Relaxed structures from a DFT study of Sb on Si's site at the Frank partial of vacancy type in Si (Fd-3m)

They can include metastable forms and reference structures, such as a clean host or a free molecule. Learned potentials proposed many of the starting structures, and made any amorphous part.

The defect in the dipole's cell (SbSi615, charge +1), relaxed in r2SCAN:
616
Lattice="21.269 -20.057 -2.2998 19.0102 20.057 1.6686 0 0 15.3992" pbc="T T T"
Si 31.869 -7.051 -0.558
Si 34.047 -6.048 -0.589
Si 34.062 -3.654 -0.617
Si 29.594 -3.139 -0.611
Si 36.295 -2.788 -0.623
Si 23.004 -13.383 -0.361
Si 23.031 -11.032 -0.366
Si 29.719 -10.592 -0.447
Si 25.26 -10.159 -0.395
Si 25.29 -7.8 -0.396
Si 20.732 -7.303 -0.358
Si 27.483 -6.797 -0.436
Si 20.718 -4.997 -0.353
Si 27.513 -4.418 -0.431
Si 22.919 -4.222 -0.366
Si 18.583 -1.137 -0.367
Si 18.45 -17.276 -0.338
Si 20.722 -16.523 -0.346
Si 20.748 -14.173 -0.341
Si 16.193 -13.323 -0.302
Si 16.201 -10.961 -0.294
Si 18.483 -10.344 -0.329
Si 18.493 -8.026 -0.337
Si 14.017 -6.885 -0.294
Si 14.031 -4.551 -0.329
Si 16.336 -4.172 -0.344
Si 22.715 -1.944 -0.304
Si 24.817 -1.115 -0.26
Si 11.762 -9.718 -0.195
Si 11.729 -7.33 -0.164
Si 27.005 1.48 -0.169
Si 7.362 -6.055 -0.085
Si 24.755 1.149 -0.14
Si 7.395 -3.636 -0.043
Si 9.663 -2.887 -0.048
Si 2.827 -0.381 0.043
Si 7.315 0.44 0.13
Si 9.548 -0.347 0.24
Si 30.8 0.36 1.076
Si 33.022 -0.432 1.184
Si 30.751 -3.89 1.313
Si 32.933 -2.868 1.307
Si 13.172 -1.369 1.276
Si 39.714 -0.379 1.304
Si 37.469 0.396 1.28
Si 30.729 -6.321 1.369
Si 15.449 -1.138 1.434
Si 30.636 2.909 1.374
Si 32.904 3.657 1.366
Si 32.929 6.076 1.407
Si 26.375 -13.253 1.537
Si 26.401 -10.877 1.525
Si 28.581 -9.876 1.484
Si 28.62 -7.486 1.478
Si 24.116 -7.153 1.538
Si 26.302 -3.918 1.523
Si 15.422 1.127 1.531
Si 28.557 7.35 1.486
Si 28.524 9.739 1.518
Si 21.87 -17.286 1.576
Si 24.127 -16.487 1.569
Si 17.326 -14.124 1.615
Si 24.148 -14.124 1.561
Si 19.603 -13.424 1.589
Si 19.624 -11.086 1.591
Si 21.878 -10.321 1.564
Si 15.111 -10.098 1.639
Si 21.889 -7.991 1.563
Si 15.105 -7.754 1.626
Si 17.394 -7.245 1.592
Si 17.412 -4.947 1.581
Si 24.101 -4.83 1.553
Si 19.63 -4.229 1.576
Si 12.963 -3.658 1.594
Si 19.594 -1.922 1.568
Si 21.737 -1.149 1.629
Si 17.528 1.95 1.606
Si 26.266 6.913 1.615
Si 21.802 10.36 1.65
Si 24.083 10.981 1.616
Si 24.098 13.342 1.624
Si 12.838 -10.648 1.712
Si 25.89 -1.671 1.706
Si 21.686 1.151 1.685
Si 17.353 4.229 1.679
Si 23.937 4.197 1.661
Si 12.773 4.425 1.739
Si 26.24 4.579 1.652
Si 19.553 5.008 1.669
Si 19.546 7.314 1.676
Si 14.992 7.81 1.714
Si 21.785 8.042 1.656
Si 15.027 10.169 1.715
Si 17.255 11.044 1.686
Si 17.287 13.395 1.682
Si 19.541 14.187 1.662
Si 19.572 16.537 1.669
Si 21.844 17.292 1.661
Si 8.415 -7 1.824
Si 10.659 -6.372 1.786
Si 10.661 -3.953 1.835
Si 23.827 1.929 1.792
Si 12.803 6.802 1.754
Si 10.57 10.601 1.767
Si 3.982 -3.552 1.91
Si 6.252 -2.802 1.899
Si 4.001 2.802 1.944
Si 10.692 3.148 1.932
Si 6.235 3.663 1.935
Si 6.245 6.058 1.909
Si 8.422 7.06 1.877
Si 6.2 -0.389 2.029
Sb 27.701 0.139 1.972
Si 3.964 0.408 1.98
Si 10.564 0.682 2.222
Si 29.917 -0.719 3
Si 12.6 -0.12 3.143
Si 34.104 0.407 3.148
Si 34.063 -3.654 3.238
Si 29.617 -3.173 3.248
Si 36.295 -2.788 3.229
Si 36.337 -0.394 3.196
Si 31.87 -7.05 3.294
Si 34.047 -6.048 3.262
Si 34.044 2.821 3.275
Si 36.313 3.569 3.263
Si 29.634 3.971 3.341
Si 31.874 7.02 3.349
Si 29.719 -10.592 3.403
Si 27.485 -6.796 3.418
Si 27.511 -4.415 3.436
Si 16.442 -1.903 3.379
Si 29.63 6.394 3.386
Si 18.45 -17.276 3.513
Si 20.722 -16.522 3.504
Si 20.749 -14.172 3.51
Si 23.004 -13.383 3.489
Si 16.193 -13.322 3.548
Si 23.031 -11.031 3.485
Si 18.483 -10.343 3.521
Si 25.261 -10.159 3.456
Si 18.494 -8.025 3.514
Si 25.291 -7.799 3.456
Si 20.733 -7.302 3.493
Si 20.72 -4.995 3.499
Si 14.031 -4.551 3.52
Si 16.336 -4.172 3.506
Si 22.92 -4.219 3.492
Si 18.583 -1.137 3.484
Si 18.53 1.163 3.534
Si 14.215 1.584 3.451
Si 25.174 7.776 3.546
Si 25.174 10.12 3.533
Si 27.448 10.669 3.461
Si 16.202 -10.96 3.556
Si 14.017 -6.885 3.556
Si 22.716 -1.941 3.57
Si 20.671 1.938 3.598
Si 27.325 3.717 3.585
Si 13.971 3.87 3.639
Si 20.645 4.244 3.591
Si 16.159 4.822 3.614
Si 22.861 4.966 3.588
Si 16.159 7.149 3.631
Si 22.886 7.264 3.578
Si 18.385 7.997 3.606
Si 18.405 10.329 3.606
Si 13.886 10.888 3.645
Si 20.659 11.1 3.58
Si 13.916 13.264 3.634
Si 20.687 13.438 3.582
Si 16.143 14.137 3.611
Si 22.963 14.142 3.558
Si 16.167 16.5 3.603
Si 18.424 17.301 3.596
Si 11.762 -9.718 3.655
Si 11.729 -7.33 3.686
Si 24.818 -1.114 3.671
Si 24.804 1.152 3.744
Si 11.668 7.497 3.691
Si 11.707 9.886 3.686
Si 7.362 -6.055 3.765
Si 7.395 -3.636 3.807
Si 9.663 -2.887 3.802
Si 9.562 6.327 3.801
Si 2.827 -0.381 3.892
Si 0.582 0.394 3.869
Si 7.369 2.877 3.863
Si 9.549 3.896 3.85
Si 7.314 0.44 3.979
Si 27.059 1.46 4.032
Si 9.548 -0.347 4.09
Si 30.783 0.382 4.985
Si 13.171 -1.369 5.125
Si 33.004 -0.431 5.054
Si 37.471 0.396 5.133
Si 30.73 -6.327 5.224
Si 30.754 -3.898 5.185
Si 32.931 -2.87 5.163
Si 39.716 -0.379 5.155
Si 30.636 2.919 5.23
Si 32.905 3.659 5.218
Si 28.582 -9.878 5.335
Si 28.62 -7.488 5.331
Si 15.448 -1.138 5.283
Si 32.929 6.077 5.258
Si 28.556 7.351 5.337
Si 21.871 -17.286 5.427
Si 24.127 -16.487 5.419
Si 24.148 -14.124 5.411
Si 19.603 -13.422 5.439
Si 26.375 -13.253 5.387
Si 19.626 -11.084 5.441
Si 26.401 -10.877 5.375
Si 21.881 -10.316 5.414
Si 21.896 -7.984 5.413
Si 17.394 -7.246 5.442
Si 24.123 -7.139 5.389
Si 17.411 -4.948 5.432
Si 24.117 -4.812 5.405
Si 19.628 -4.23 5.427
Si 26.308 -3.865 5.383
Si 12.963 -3.658 5.444
Si 19.584 -1.924 5.422
Si 15.421 1.127 5.38
Si 28.525 9.739 5.367
Si 17.326 -14.124 5.465
Si 15.111 -10.098 5.489
Si 15.105 -7.754 5.476
Si 21.722 -1.149 5.491
Si 21.673 1.151 5.535
Si 17.528 1.95 5.455
Si 17.353 4.229 5.529
Si 23.94 4.191 5.512
Si 26.243 4.586 5.511
Si 19.552 5.008 5.52
Si 26.264 6.917 5.468
Si 19.546 7.314 5.526
Si 21.784 8.042 5.506
Si 21.802 10.36 5.5
Si 17.254 11.044 5.535
Si 24.083 10.981 5.466
Si 24.098 13.342 5.474
Si 17.287 13.396 5.532
Si 19.541 14.187 5.512
Si 19.572 16.537 5.519
Si 21.844 17.292 5.51
Si 12.838 -10.649 5.562
Si 10.659 -6.372 5.636
Si 26.065 -1.58 5.574
Si 23.811 1.922 5.647
Si 12.772 4.425 5.588
Si 12.803 6.803 5.603
Si 14.992 7.81 5.563
Si 15.027 10.169 5.565
Si 10.57 10.601 5.617
Si 8.415 -6.999 5.673
Si 10.661 -3.953 5.685
Si 6.252 -2.802 5.749
Si 8.422 7.06 5.727
Si 3.982 -3.551 5.76
Si 3.964 0.408 5.829
Si 4.001 2.802 5.794
Si 10.692 3.149 5.782
Si 6.235 3.663 5.785
Si 6.245 6.058 5.759
Si 6.2 -0.388 5.879
Si 27.687 0.112 5.914
Si 10.563 0.683 6.071
Si 29.735 -0.672 6.817
Si 36.338 -0.395 7.048
Si 12.598 -0.12 6.992
Si 34.106 0.405 7.004
Si 31.87 -7.053 7.148
Si 34.047 -6.048 7.113
Si 34.062 -3.653 7.092
Si 29.597 -3.143 7.093
Si 36.295 -2.789 7.081
Si 34.044 2.82 7.127
Si 36.313 3.57 7.113
Si 16.438 -1.903 7.231
Si 29.626 3.975 7.193
Si 29.628 6.394 7.237
Si 31.873 7.02 7.199
Si 23.004 -13.382 7.339
Si 23.032 -11.03 7.334
Si 29.719 -10.593 7.254
Si 25.261 -10.157 7.305
Si 25.292 -7.798 7.305
Si 20.734 -7.3 7.343
Si 27.483 -6.793 7.267
Si 20.722 -4.994 7.348
Si 27.513 -4.415 7.281
Si 22.922 -4.217 7.339
Si 18.577 -1.137 7.337
Si 14.212 1.584 7.299
Si 27.448 10.669 7.31
Si 18.45 -17.276 7.363
Si 20.722 -16.522 7.354
Si 20.749 -14.172 7.359
Si 16.191 -13.323 7.398
Si 16.202 -10.961 7.405
Si 18.483 -10.343 7.371
Si 18.495 -8.025 7.363
Si 14.017 -6.885 7.406
Si 14.03 -4.551 7.37
Si 16.335 -4.173 7.356
Si 22.741 -1.939 7.41
Si 18.527 1.163 7.386
Si 27.322 3.677 7.426
Si 20.644 4.244 7.441
Si 22.862 4.965 7.437
Si 22.886 7.263 7.427
Si 25.174 7.779 7.398
Si 25.174 10.122 7.383
Si 20.658 11.1 7.43
Si 20.687 13.438 7.432
Si 22.963 14.142 7.407
Si 18.424 17.301 7.447
Si 11.762 -9.718 7.504
Si 11.728 -7.33 7.536
Si 24.847 -1.113 7.487
Si 20.666 1.939 7.45
Si 13.97 3.871 7.488
Si 16.158 4.823 7.463
Si 16.158 7.15 7.48
Si 11.668 7.497 7.541
Si 18.384 7.998 7.455
Si 11.707 9.886 7.537
Si 18.405 10.329 7.456
Si 13.886 10.888 7.496
Si 13.917 13.264 7.485
Si 16.143 14.137 7.461
Si 16.167 16.5 7.455
Si 7.362 -6.054 7.615
Si 24.823 1.152 7.582
Si 7.395 -3.636 7.656
Si 9.663 -2.887 7.652
Si 2.828 -0.381 7.743
Si 0.582 0.394 7.72
Si 7.369 2.877 7.713
Si 9.549 3.896 7.7
Si 9.563 6.327 7.651
Si 7.314 0.441 7.829
Si 27.1 1.389 7.754
Si 9.548 -0.347 7.94
Si 30.746 0.367 8.793
Si 32.979 -0.428 8.895
Si 30.742 -3.886 9.025
Si 32.922 -2.865 9.01
Si 13.167 -1.369 8.976
Si 39.716 -0.379 9.005
Si 37.471 0.397 8.983
Si 30.726 -6.318 9.072
Si 15.443 -1.138 9.133
Si 30.628 2.906 9.073
Si 32.897 3.655 9.067
Si 32.927 6.074 9.107
Si 26.375 -13.253 9.237
Si 26.402 -10.876 9.225
Si 28.582 -9.876 9.184
Si 28.619 -7.486 9.179
Si 24.124 -7.137 9.237
Si 26.309 -3.86 9.228
Si 15.416 1.127 9.23
Si 28.556 7.351 9.186
Si 28.524 9.739 9.217
Si 21.871 -17.286 9.276
Si 24.128 -16.487 9.269
Si 17.326 -14.124 9.314
Si 24.148 -14.124 9.261
Si 19.603 -13.422 9.289
Si 19.627 -11.084 9.29
Si 21.881 -10.316 9.264
Si 15.111 -10.098 9.338
Si 21.897 -7.983 9.263
Si 15.105 -7.754 9.325
Si 17.394 -7.245 9.291
Si 17.411 -4.948 9.281
Si 24.119 -4.811 9.252
Si 19.629 -4.229 9.275
Si 12.962 -3.658 9.293
Si 19.594 -1.923 9.267
Si 21.736 -1.15 9.329
Si 17.521 1.952 9.303
Si 26.246 4.572 9.346
Si 26.266 6.906 9.312
Si 21.802 10.36 9.349
Si 24.082 10.984 9.314
Si 24.097 13.344 9.324
Si 12.838 -10.649 9.411
Si 26.063 -1.574 9.411
Si 21.683 1.15 9.379
Si 17.351 4.231 9.378
Si 23.941 4.189 9.36
Si 12.773 4.425 9.438
Si 19.551 5.009 9.368
Si 19.545 7.315 9.375
Si 14.992 7.81 9.414
Si 21.783 8.042 9.354
Si 15.027 10.169 9.415
Si 17.254 11.044 9.386
Si 17.287 13.395 9.383
Si 19.541 14.187 9.362
Si 19.572 16.537 9.369
Si 21.844 17.292 9.361
Si 8.415 -6.999 9.523
Si 10.658 -6.372 9.486
Si 10.66 -3.953 9.535
Si 23.824 1.919 9.482
Si 12.803 6.802 9.453
Si 10.571 10.6 9.469
Si 3.983 -3.552 9.61
Si 6.252 -2.802 9.598
Si 4.001 2.802 9.644
Si 10.692 3.149 9.632
Si 6.235 3.663 9.635
Si 6.245 6.058 9.609
Si 8.423 7.059 9.577
Si 6.2 -0.389 9.729
Si 27.684 0.126 9.716
Si 3.965 0.409 9.679
Si 10.563 0.683 9.921
Si 29.721 -0.669 10.651
Si 12.598 -0.12 10.845
Si 34.094 0.404 10.844
Si 34.058 -3.652 10.938
Si 29.593 -3.137 10.939
Si 36.292 -2.789 10.929
Si 36.33 -0.395 10.894
Si 31.868 -7.049 10.995
Si 34.045 -6.047 10.962
Si 34.04 2.819 10.973
Si 36.31 3.569 10.962
Si 29.626 3.974 11.036
Si 31.872 7.02 11.048
Si 29.719 -10.593 11.102
Si 27.482 -6.793 11.115
Si 27.512 -4.414 11.126
Si 16.438 -1.904 11.077
Si 29.628 6.394 11.085
Si 18.45 -17.276 11.211
Si 20.722 -16.522 11.203
Si 20.749 -14.172 11.209
Si 23.004 -13.382 11.188
Si 16.191 -13.323 11.247
Si 23.032 -11.03 11.184
Si 18.483 -10.343 11.22
Si 25.26 -10.157 11.155
Si 18.495 -8.025 11.213
Si 25.291 -7.798 11.154
Si 20.734 -7.301 11.192
Si 20.721 -4.995 11.196
Si 14.03 -4.551 11.22
Si 16.335 -4.173 11.205
Si 22.921 -4.218 11.185
Si 18.577 -1.137 11.179
Si 18.522 1.163 11.23
Si 14.213 1.584 11.152
Si 25.173 7.781 11.237
Si 25.173 10.123 11.23
Si 27.448 10.669 11.16
Si 16.201 -10.961 11.255
Si 14.017 -6.885 11.255
Si 22.74 -1.939 11.256
Si 24.847 -1.115 11.325
Si 20.661 1.939 11.287
Si 27.322 3.679 11.268
Si 13.97 3.87 11.339
Si 20.643 4.245 11.289
Si 16.158 4.822 11.314
Si 22.861 4.966 11.282
Si 16.158 7.149 11.331
Si 22.886 7.264 11.275
Si 18.384 7.997 11.305
Si 18.405 10.329 11.306
Si 13.886 10.888 11.346
Si 20.658 11.1 11.279
Si 13.916 13.264 11.336
Si 20.687 13.438 11.282
Si 16.143 14.137 11.311
Si 22.963 14.142 11.257
Si 16.167 16.5 11.305
Si 18.424 17.3 11.297
Si 11.762 -9.718 11.354
Si 11.728 -7.33 11.385
Si 24.823 1.149 11.423
Si 11.669 7.496 11.391
Si 11.708 9.885 11.387
Si 7.362 -6.055 11.465
Si 7.395 -3.636 11.506
Si 9.663 -2.887 11.502
Si 9.563 6.327 11.501
Si 2.829 -0.381 11.592
Si 0.585 0.394 11.568
Si 27.101 1.389 11.564
Si 7.369 2.877 11.563
Si 9.549 3.895 11.55
Si 7.315 0.44 11.679
Si 9.549 -0.347 11.79
Si 30.744 0.365 12.631
Si 32.979 -0.428 12.741
Si 13.171 -1.369 12.826
Si 37.474 0.396 12.826
Si 30.725 -6.317 12.92
Si 30.74 -3.885 12.869
Si 32.922 -2.865 12.859
Si 39.717 -0.379 12.852
Si 30.627 2.906 12.917
Si 32.897 3.655 12.915
Si 28.581 -9.877 13.033
Si 28.619 -7.488 13.026
Si 15.448 -1.138 12.983
Si 32.927 6.074 12.956
Si 28.557 7.351 13.034
Si 21.87 -17.286 13.125
Si 24.127 -16.487 13.118
Si 24.148 -14.124 13.11
Si 19.603 -13.422 13.138
Si 26.375 -13.253 13.086
Si 19.626 -11.084 13.14
Si 26.401 -10.877 13.074
Si 21.88 -10.316 13.113
Si 21.895 -7.984 13.112
Si 17.394 -7.246 13.14
Si 24.123 -7.14 13.086
Si 17.41 -4.949 13.13
Si 24.116 -4.813 13.099
Si 19.627 -4.231 13.124
Si 26.306 -3.865 13.073
Si 12.963 -3.658 13.144
Si 19.584 -1.925 13.112
Si 15.422 1.127 13.081
Si 28.525 9.739 13.067
Si 17.326 -14.124 13.163
Si 15.111 -10.098 13.188
Si 15.105 -7.754 13.175
Si 26.066 -1.578 13.246
Si 21.722 -1.15 13.167
Si 21.662 1.149 13.219
Si 17.529 1.95 13.156
Si 17.353 4.229 13.229
Si 23.938 4.194 13.209
Si 26.239 4.594 13.174
Si 19.552 5.008 13.218
Si 26.263 6.923 13.155
Si 19.546 7.314 13.225
Si 21.785 8.042 13.204
Si 21.802 10.36 13.199
Si 17.255 11.043 13.236
Si 24.083 10.981 13.165
Si 24.098 13.342 13.174
Si 17.287 13.395 13.232
Si 19.542 14.187 13.212
Si 19.573 16.537 13.218
Si 21.845 17.292 13.21
Si 12.838 -10.648 13.261
Si 10.659 -6.372 13.336
Si 23.796 1.924 13.305
Si 12.773 4.424 13.289
Si 12.803 6.802 13.303
Si 14.992 7.809 13.264
Si 15.027 10.168 13.265
Si 10.569 10.602 13.318
Si 8.415 -7 13.373
Si 10.661 -3.953 13.385
Si 6.252 -2.802 13.449
Si 8.422 7.059 13.427
Si 3.983 -3.552 13.46
Si 27.702 0.114 13.514
Si 3.965 0.408 13.529
Si 4.001 2.802 13.493
Si 10.692 3.148 13.482
Si 6.235 3.663 13.484
Si 6.245 6.058 13.459
Si 6.2 -0.389 13.579
Si 10.564 0.683 13.771
Si 29.73 -0.668 14.504
Si 36.341 -0.395 14.738
Si 12.6 -0.12 14.694
Si 34.111 0.407 14.68
Si 34.043 2.82 14.821
Si 36.313 3.57 14.811
Si 16.442 -1.903 14.929
Si 29.637 3.973 14.886
Si 29.632 6.396 14.936
Si 31.875 7.021 14.897
Si 14.215 1.584 15.001
Si 27.448 10.669 15.01
Si 18.533 1.163 15.086
Si 20.674 1.938 15.147
Si 27.323 3.751 15.106
Si 20.644 4.243 15.14
Si 22.861 4.967 15.133
Si 22.886 7.264 15.126
Si 25.175 7.776 15.092
Si 25.174 10.12 15.082
Si 20.659 11.1 15.129
Si 20.687 13.438 15.132
Si 22.963 14.142 15.107
Si 18.424 17.3 15.145
Si 13.971 3.87 15.189
Si 16.159 4.822 15.164
Si 16.159 7.149 15.181
Si 11.668 7.496 15.241
Si 18.385 7.997 15.155
Si 11.707 9.886 15.236
Si 18.406 10.329 15.156
Si 13.886 10.887 15.195
Si 13.916 13.264 15.183
Si 16.143 14.137 15.16
Si 16.168 16.5 15.152
Si 0.582 0.394 15.418
Si 7.369 2.877 15.413
Si 9.549 3.895 15.4
Si 9.562 6.327 15.35
